First-principles data

Crystal & System & Method & Remark & Result \\
\hline
initially bare monoclinic HfO2(-111), then modified (O replaced by 2 Br: 0.8 per nm²) & recoil ejection of Br from the surface, kick along the outward normal to the Br atom, which has 2 Br-Hf bonds to the surface and lies 0.20 Å below the highest atom, 1.31 nm² cell at 0 K & r2SCAN molecular dynamics & not checked against measurements; the fragment may still share charge with the slab where its flight was stopped & estimated outward translational energy of the desorbed Br atom after a recoil of 5.881 eV 0.02 eV \\
copper (111) (clean starting surface, added bromine coverage 6.1 nm⁻²) & recoil ejection of Br from the surface, topmost Br, bonded to 3 Cu atoms of the slab, initial velocity along the outward normal, 0.66 nm² supercell, T = 0 K & r2SCAN molecular dynamics & not checked against measurements & estimated outward translational energy of the desorbed Br atom after a recoil of 3.639 eV 0.19 eV; estimated outward translational energy of the desorbed Br atom after a recoil of 4.844 eV 1.42 eV \\